Simulation summary

| compound | symmetry | method | remark | ΔE_mix vs. Cmc21 Si2N2O and Cmc21 Ge2N2O [meV/atom] |
|---|---|---|---|---|
| Si3GeN4O2 | P1 | r2SCAN+D3(BJ) | doubtful: it includes the strain energy of another functional's geometry | 1.790 |